Calculated properties

Compound & System & Functional & Remark & Energy of the transition state less that on the clean surface, both relative to the gas [eV] \\
\hline
reaction Ru(Me-amd)2(CO)2* → Ru(Me-amd)(CO)2* + Me-amd* on Ru(0001) precovered with 7.5 O per nm² & 1.59 nm² cell, Me-amd: N,N'-dimethylacetamidinate & rev-vdW-DF2 & this method missed its lab check on clean surfaces' barriers; the barrier may be far too high, as the path may not begin at the reactant's lowest pose; the clean surface was searched harder than the layer; it binds differently on the clean surface & 2.62 \\